Computed values

BiSbTe$_3$ [R3m]
functional: r2SCAN+rVV10
volume: 34.0 Å3/atom